Q: What does r²SCAN give for BaSrAg4Ge2Si2 (space group Amm2) (+3% biaxial strain in the (001) plane)?
A: The distance from Ba to its farthest first-shell neighbor is 3.523 Å and the ε_⊥ (normal to the (001) plane) is -2.474 %.

Task: estimate the r²SCAN result for Ba2CdB2O6 (space group C2/m, monoclinic) (ε_[010] = +1%, uniaxial).
Answer: distance from Ba to its farthest first-shell neighbor 2.920 Å and mean lateral strain ε_lat -0.375 %

Task: estimate the r²SCAN result for Ba3Sr3As2PBr3 (space group Cm, monoclinic) (+1.2% equibiaxial strain in (010)).
Answer: distance from Ba to its farthest first-shell neighbor 3.588 Å and ε_⊥ (normal to the (010) plane) -0.731 %

Q: What does r²SCAN give for Ba2MgIn3 (space group Cm, monoclinic) (+1.5% equibiaxial strain in (001)) (remark: doubtful: two programs disagree under PBEsol)?
A: The distance from Ba to its farthest first-shell neighbor is 4.476 Å.

Task: estimate the r²SCAN result for BaSi6N8O (space group Imm2, orthorhombic).
Answer: distance from Ba to its farthest first-shell neighbor 2.808 Å

Q: What does GGA-PBEsol give for Ba3Ti2O7 (space group Fmm2, orthorhombic) (7.5 GPa)?
A: The distance from Ba to its farthest first-shell neighbor is 2.781 Å and the volume change is -5.277 %.

Task: estimate the r²SCAN result for Ba2Au2Sn (space group Immm, orthorhombic).
Answer: distance from Ba to its farthest first-shell neighbor 4.173 Å

Q: What does r²SCAN give for BaSr3Mg2As4 (space group Cm, monoclinic) (ε_[001] = -0.75%, uniaxial)?
A: The distance from Ba to its farthest first-shell neighbor is 3.443 Å and the mean lateral strain ε_lat is 0.222 %.